Computed values

compound  symmetry  system  method  remark  result
orthorhombic In2CsSbAs  No. 59  -  PBEsol  -  resistivity at 300 K 36.6 μΩ cm
NaCa3Nb4O12  Pm  -  r2SCAN, for the best-conducting or the mean polarisation  -  energy of the lowest plasmon for the best-conducting or the mean polarisation 1.95 eV
orthorhombic ordered Cd0.5Zn0.5Sb  No. 29  temperature: 600, bands: hse06, carriers: electrons, doping: 19  phonons at Γ and the response to a field (r2SCAN+rVV10)  -  static permittivity, as AMSET was given it 27.9; polar phonon's effective energy 12 meV
rhombohedral Bi3Sn6Sb  No. 160  -  r2SCAN+rVV10  -  energy of formation 0.06 eV per atom
orthorhombic iron diantimonide (FeSb2)  No. 58  (101) facet  r²SCAN  -  work function 4.69 eV
La2AcTaNb2O12  Cc  -  HSEsol  -  density 7.29 g/cm³; energy above competing phases 18 meV/atom
cubic silicon (Si)  No. 206  -  r²SCAN  -  depth of absorption at 30.4 nm by TDDFT 313.8 nm; depth of absorption at 58.4 nm by TDDFT 92.5 nm; reflectance at 30.4 nm by TDDFT 0.20 %; reflectance at 58.4 nm by TDDFT 6.8 %
hexagonal Ti3Se4 (21-31) surface  No. 176  -  r2SCAN+D4  -  surface energy 0.79 J/m²
triclinic NbTlI3Br2Cl (011) surface  No. 1  -  r2SCAN+rVV10  may be polar  surface energy 0.18 J/m²
cubic ordered Cd0.75Zn0.25Se  No. 215  -  r2SCAN+rVV10  -  bulk modulus 57 GPa
orthorhombic GaAsS3  No. 36  -  HSE06  -  calculated least direct gap 2.40 eV
hexagonal iron diboride (FeB2)  No. 191  -  r²SCAN  -  largest atomic moment 3.04 μB; magnetisation 1.57 T; size of the spin polarisation at Fermi level 56 %; lead of parallel spins over the best other order 205 meV per magnetic atom
orthorhombic ZnN2O2F4  No. 59  -  the Bethe-Salpeter equation for an X-ray absorption spectrum (on r2SCAN's bands)  -  cross-section at the first peak of the N K edge by the Bethe-Salpeter equation 17.14 Mb
cubic Ga12Pr4Li  No. 229  -  r²SCAN  -  bulk modulus 65 GPa
trigonal Ge2Te3  No. 162  -  r²SCAN  -  density 5.69 g/cm³; energy above competing phases 25 meV/atom; cohesive energy 2.95 eV/atom; states at Fermi level 0.42 per eV per atom
monoclinic TaTiO4  No. 5  -  r2SCAN+U  -  density 7.09 g/cm³